Calculated properties

In experiments on CuInTe2 (I-42d), the formation enthalpy is -107.1 kJ/mol. PET-OMat-S (machine-learned potential) predicts that CuInTe2 (I-42d) has a formation energy of -0.3 eV/atom.
DFT-HSE06 predicts that CsRbCdNiF6 (F-43m) (remark: not the ground state) has a formation energy of -2.6 eV/atom.
DFT-PBEsol predicts that Ra2GeO4 (I4/mmm) has a formation energy of -2.3 eV/atom.
MACE-MPA-0 (machine-learned potential) gives Ba6Pd2Zn (P-31m) a formation energy of -0.3 eV/atom.
DFT-PBEsol predicts that SnGe6Se5Te2 (Imm2) has a formation energy of -0.2 eV/atom.
r²SCAN+D3(BJ) gives Hf3IrAl3Si2 (P-62m) a formation energy of -0.8 eV/atom.
r²SCAN+SOC predicts that Hf4GaSi (I422) has a formation energy of -0.6 eV/atom.
MS2 predicts that Hf3TaSiGe (Aem2) (remark: doubtful: it includes the strain energy of another functional's geometry) has a formation energy of -0.6 eV/atom.
DFT-r2SCAN predicts that Cd5HgS2Se4 (P3) has a formation energy of -0.7 eV/atom.
DFT-HSE06 gives MgLaRhGe2 (I-4m2) (remark: doubtful: it includes the strain energy of another functional's geometry) a formation energy of -0.8 eV/atom.
DFT-r2SCAN predicts that ScSnGe2 (Cmcm) has a formation energy of -0.2 eV/atom.
DFT (LDA) predicts that a two-dimensional structure of TaNi2Te3 (P21/m) (number of layers: 1) (remark: doubtful: it includes the strain energy of another functional's geometry) has a formation energy of -0.2 eV/atom.
PET-OMat-S (machine-learned potential) predicts that MgWRh2 (P4/mmm) has a formation energy of -0.3 eV/atom.
DFT-r2SCAN gives Sc5Ir4In (P4/mmm) a formation energy of -1.0 eV/atom.
PET-MAD-S 1.6 (machine-learned potential) gives CaPtSiGe2 (I4mm) a formation energy of -0.6 eV/atom.
OFR2 gives Sc4Mo4B5C (P1) (remark: doubtful: it includes the strain energy of another functional's geometry) a formation energy of -0.3 eV/atom.
DFT-PBEsol predicts that Z-phase TaCrN (P4/nmm) has a formation energy of -0.9 eV/atom.
DFT-PBEsol predicts that Ga2Al10As3P5Sb4 (Cm) has a formation energy of -0.3 eV/atom.
LAK predicts that NaSrBi (P-62m) (remark: doubtful: it includes the strain energy of another functional's geometry) has a formation energy of -0.8 eV/atom.
DFT-PBEsol gives LaCu3P2 (C2/m) a formation energy of -0.7 eV/atom.
MACE-MPA-0 (machine-learned potential) predicts that YSc4Pd5 (P4/mmm) has a formation energy of -0.9 eV/atom.
SevenNet-0 (machine-learned potential) predicts that Mg3Ni2PdGa3 (P-6) (remark: doubtful: it relaxed to a cell whose proportions differ from the given one's by over 8%) has a formation energy of -0.4 eV/atom.
PET-OMat-S (machine-learned potential) gives BaRh2GeP (I4mm) a formation energy of -0.9 eV/atom.
DFT-PBEsol predicts that Zr8Cr2FePt (C222) has a formation energy of -0.2 eV/atom.
N12 gives Sc3RhGaAl2SnGe (Pm) (remark: doubtful: it includes the strain energy of another functional's geometry) a formation energy of -0.8 eV/atom.
r²SCAN+rVV10 gives FeCoNi6 (Fm-3m) a formation energy of -0.1 eV/atom.
DFT (LDA) predicts that Zr3Te2Se (Cmcm) (remark: doubtful: it includes the strain energy of another functional's geometry) has a formation energy of -1.1 eV/atom.
r²SCAN+SOC predicts that BaScP (P4/nmm) (remark: doubtful: it includes the strain energy of another functional's geometry) has a formation energy of -1.1 eV/atom.
r²SCAN-L gives Mg4YAg (Pmma) (remark: doubtful: it includes the strain energy of another functional's geometry) a formation energy of -0.1 eV/atom.
DFT-HSE06 gives TaRhCoZn (F-43m) (remark: doubtful: it includes the strain energy of another functional's geometry) a formation energy of -0.5 eV/atom.
DFT-HSE06 predicts that LaAgSeTe (P21/c) has a formation energy of -1.4 eV/atom.
DFT-r2SCAN gives ordered Cs0.5Rb0.5CdSb0.5As0.5 (P1) a formation energy of -0.5 eV/atom.